Compound & Symmetry & Case & Theory & Remark & Result \\
\hline
ZnSc₃N & Imma & - & GGA-PBEsol & - & heat of formation -1.06 eV atom⁻¹ \\
FeZrSb & P6₃mc & (112̄0) slab, 4.3 Å thick film & GGA-PBEsol & - & total magnetic moment per atom 0.49 μB per atom \\
Ga₇As₅Sb₂ & Imm2 & neutral vacant As site (site 1 of 3), calculated in a cell of 28 atoms & MS1 & doubtful & cell spin magnetic moment 0.120 Bohr magnetons; maximum spin magnetic moment on a single atom 0.017 Bohr magnetons \\
Ti₂Se₃ & P2₁/m & (010) slab, 3.5 Å thick film & r²SCAN & - & avg. NN distance rNN 2.444 angstrom; slab thickness between the outermost nuclei 2.856 angstrom; shortest interatomic contact 2.400 angstrom \\
Zn₄CaSi₃ & P4/mmm & neutral vacant Zn site, calculated in a cell of 32 atoms & HSE & - & density of states within about 0.4 eV of the Fermi energy 0.188 states/eV per atom \\
Al4Hf2ZrC6 & R3m & neutral C vacancy (site 3 of 6), 52-atom cell, from the pure elements & GGA-PBEsol & - & formation energy 0.87 eV \\
ordered Mg₀.₅Zn₀.₅Sn₂O₃ & - & neutral vacant Sn site (site 1 of 4) in a sheet, calculated in a cell of 36 atoms & r2SCAN+D3(BJ) & doubtful & E_vac − E_CBM 4.38 eV \\
Ti3Nb2Ge3 & P63/mcm & neutral Nb-on-Ti antisite, 32-atom cell & r²SCAN & - & mean radial displacement of the defect's first coordination shell (positive outward) 0.023 angstrom; largest atomic shift in the host crystal 0.040 angstrom \\
ZnTi₄ & I4/mmm & substitutional Ta impurity at the Ti site (next to 12 Ti), site fraction 1/20 & OFR2 & doubtful: it includes the strain energy of another functional's geometry & substitutional energy 0.10 eV \\
Ni₂CaO₅ & Pmmn & (100) slab, 8.9 Å thick film & HSE & - & E_vac − E_CBM 3.72 eV \\
Zn₃Pt₂Ge₂ & P6₃/mmc & - & HSEsol & - & density of states within about 0.4 eV of the Fermi energy 0.232 states/eV per atom \\
BaThSb2 & R-3m & (11-20) surface, 9.2 Å film & HISS & - & computed electronic band gap 0.95 eV \\
Sn₂AlLa₉ & P4/mmm & substitutional Pb impurity at the Sn site, site fraction 1/4 & HSE & - & density of states within about 0.4 eV of the Fermi energy 0.995 states/eV per atom \\
Pd₅Rh & Cmmm & (010) slab, 17.4 Å thick film & r²SCAN & - & density of states within about 0.2 eV of the Fermi energy 1.932 states/eV per atom \\
PtSn₂Se₆ & P3̄1m & freestanding sheet, 1 layer thick & r2SCAN+rVV10 & - & E_vac − E_CBM 4.65 eV \\
NiNb & P4/mmm & (110) slab, 3.8 Å thick film & optB88-vdW & - & work function Φ 4.26 eV \\